We ran r2SCAN on barium hexafluorostannate (BaSnF6) (No. 225) (biaxially strained by +0.8% in the (001) plane) and found that its volume is 24 Å³/atom.

We ran PBEsol on Rh<sub>2</sub>PdAuNi<sub>4</sub>Ge<sub>4</sub> (I4mm, tetragonal) (ε<sub>biax</sub> = +0.8% in the (001) plane) and found that its volume is 13 Å³/atom.